Computed values

CaPdIn [P31m, No. 157], Pt on the Pd site (Pt_Pd) (next to 3 Ca and 6 In), 1 in every 9 substituted by DFT-PBEsol => D(E) averaged from about 0.4 eV below to about 0.4 eV above E_F 0.492 states/eV per atom
HfZr3CN3 [P4mm], neutral Zr vacancy (next to 4 C and 2 N), 32-atom cell by DFT (r2SCAN) => D(E) averaged from about 0.4 eV below to about 0.4 eV above E_F 0.207 states/eV per atom
Hf₂IrSi₂ [C2/m, No. 12], Al on the Si site (Al_Si), 1 in every 12 substituted by DFT-PBEsol => D(E) averaged from about 0.4 eV below to about 0.4 eV above E_F 0.353 states/eV per atom
Rh₇Ga [Fm-3m, No. 225] by DFT-PBEsol => D(E) averaged from about 0.4 eV below to about 0.4 eV above E_F 1.035 states/eV per atom
Ca3Zn8In3 [C2/m], Ga substituting for In (8-fold site), 1 in 6 by optB86b-vdW => D(E) averaged from about 0.4 eV below to about 0.4 eV above E_F 0.390 states/eV per atom
TaFe4In [F-43m], neutral N interstitial, 24-atom cell by DFT-PBEsol => D(E) averaged from about 0.4 eV below to about 0.4 eV above E_F 0.838 states/eV per atom, spin polarization P close to the Fermi level -14.24 %, total magnetization of the cell 23.27 μB, maximum atom-resolved spin moment 1.848 μB
ScPd₂Zn₃ [P6/mmm, No. 191], Pt on the Pd site (Pt_Pd), x_Pt = 16.7% by hybrid DFT (HSE06) => D(E) averaged from about 0.4 eV below to about 0.4 eV above E_F 0.459 states/eV per atom
Sr2Ag4BiSb3 [C222], Ga substituting for Sb (4-fold site), 1 in 9 by DFT-PBEsol => D(E) averaged from about 0.4 eV below to about 0.4 eV above E_F 0.274 states/eV per atom
Fe6CSi2 [P-62m], In substituting for Si, 1 in 6 by hybrid DFT (HSE06) (remark: doubtful: the cells may be in different spin or electronic states, so their differences needn't come from the stated change) => D(E) averaged from about 0.4 eV below to about 0.4 eV above E_F 0.305 states/eV per atom, spin polarization P close to the Fermi level 6.24 %, total magnetization of the cell 47.04 μB, maximum atom-resolved spin moment 2.903 μB
BaPtGa₃ [I4mm, No. 107], neutral Ga-on-Pt antisite defect (Ga_Pt), 25 atoms per supercell by TPSS => D(E) averaged from about 0.4 eV below to about 0.4 eV above E_F 0.474 states/eV per atom
Mn [I-43m, No. 217], substitutional Cu atom (Cu_Mn) (site 1 of 4), 1 in every 29 substituted by BEEF-vdW => D(E) averaged from about 0.4 eV below to about 0.4 eV above E_F 1.176 states/eV per atom, spin polarization P close to the Fermi level 5.26 %, total magnetization of the cell 5.462 μB, maximum atom-resolved spin moment 2.227 μB
Ti4C3As [P63/mmc], B substituting for C (site 1 of 2), 16.7% B by DFT (r2SCAN) => D(E) averaged from about 0.4 eV below to about 0.4 eV above E_F 0.348 states/eV per atom
TaNi₂Al₅ [I4/mmm, No. 139], Zr on the Ta site (Zr_Ta), 1 in every 5 substituted by DFT-PBEsol => D(E) averaged from about 0.4 eV below to about 0.4 eV above E_F 0.299 states/eV per atom
Ti₂VAu [P4₂/mmc, No. 131], W on the Ti site (W_Ti), 1 in every 16 substituted by DFT-PBEsol => D(E) averaged from about 0.4 eV below to about 0.4 eV above E_F 1.043 states/eV per atom
Nb₂WMoSe₈ [P1, No. 1], neutral Nb vacancy (V_Nb) (site 1 of 2), 24 atoms per supercell by optB88-vdW (remark: doubtful: the cells may differ in a second way, such as a distortion that only some of them made, so their differences needn't come from the stated change) => D(E) averaged from about 0.4 eV below to about 0.4 eV above E_F 0.450 states/eV per atom
Hf₄VC₅ [R-3m, No. 166], neutral C vacancy (Vac_C) (site 2 of 3), 30 atoms per supercell by DFT-PBEsol => D(E) averaged from about 0.4 eV below to about 0.4 eV above E_F 0.221 states/eV per atom
Sr₃MgO [Pm-3m, No. 221] by SCAN => D(E) averaged from about 0.4 eV below to about 0.4 eV above E_F 0.672 states/eV per atom
Hf₃MnRu₂ [P4/mmm, No. 123] by vdW-DF2 => D(E) averaged from about 0.4 eV below to about 0.4 eV above E_F 0.604 states/eV per atom, maximum atom-resolved spin moment 0.001 μB
CaSi2 [I41/amd], Cd substituting for Ca, 1 in 18 by optB86b-vdW => D(E) averaged from about 0.4 eV below to about 0.4 eV above E_F 0.306 states/eV per atom
InAu₅Sb₂ [P2₁/m, No. 11] by hybrid DFT (HSE06) => D(E) averaged from about 0.4 eV below to about 0.4 eV above E_F 0.298 states/eV per atom
AuCu₂Sn₃ [P-3m1, No. 164] by DFT (r2SCAN) => D(E) averaged from about 0.4 eV below to about 0.4 eV above E_F 0.311 states/eV per atom
Co₃Cu₄Al [P3m1, No. 156], Pt on the Co site (Pt_Co) (site 2 of 3), x_Pt = 8.33% by DFT (r2SCAN) => D(E) averaged from about 0.4 eV below to about 0.4 eV above E_F 0.503 states/eV per atom, spin polarization P close to the Fermi level -49.51 %, total magnetization of the cell 20.91 μB, maximum atom-resolved spin moment 2.015 μB
damiaoite (PtIn₂) by optB88-vdW => D(E) averaged from about 0.4 eV below to about 0.4 eV above E_F 0.426 states/eV per atom
LaRuPdSi2 [I-4m2], Zr substituting for La, 1 in 9 by vdW-DF3-opt1 => D(E) averaged from about 0.4 eV below to about 0.4 eV above E_F 0.546 states/eV per atom
Y₅Hf₃As₈ [R-3m, No. 166], Ge on the As site (Ge_As) (next to 3 Hf and 3 Y), 1 in every 16 substituted by DFT-PBEsol => D(E) averaged from about 0.4 eV below to about 0.4 eV above E_F 0.286 states/eV per atom
Fe₁₁Si₅ [Pm-3m, No. 221] by AM05 => D(E) averaged from about 0.4 eV below to about 0.4 eV above E_F 0.836 states/eV per atom, spin polarization P close to the Fermi level 29.94 %, maximum atom-resolved spin moment 2.571 μB
CoPdO₃ [R-3, No. 148] by r2SCAN+rVV10 (remark: doubtful: a missing or small moment may come from starting with too little spin, or none) => D(E) averaged from about 0.4 eV below to about 0.4 eV above E_F 0.662 states/eV per atom
Ta5Ru [P4/mmm], Ag substituting for Ru, 1 in 4 by DFT (r2SCAN) => D(E) averaged from about 0.4 eV below to about 0.4 eV above E_F 0.806 states/eV per atom
YSi₃ [I4/mmm, No. 139], Sn on the Si site (Sn_Si) (site 2 of 2), 1 in every 24 substituted by HISS => D(E) averaged from about 0.4 eV below to about 0.4 eV above E_F 0.291 states/eV per atom
Ti₅In₂N₃ [R-3m, No. 166], Tl on the In site (Tl_In), 1 in every 8 substituted by r2SCAN+rVV10+SOC => D(E) averaged from about 0.4 eV below to about 0.4 eV above E_F 0.513 states/eV per atom
Rh3Ni [I4/mmm], neutral Rh vacancy (site 1 of 2), 32-atom cell by DFT (r2SCAN) => D(E) averaged from about 0.4 eV below to about 0.4 eV above E_F 1.248 states/eV per atom, spin polarization P close to the Fermi level -18.11 %, maximum atom-resolved spin moment 1.060 μB
Ta₃Al [Pm-3n, No. 223], Zr on the Ta site (Zr_Ta), 1 in every 24 substituted by hybrid DFT (HSE06) => D(E) averaged from about 0.4 eV below to about 0.4 eV above E_F 0.943 states/eV per atom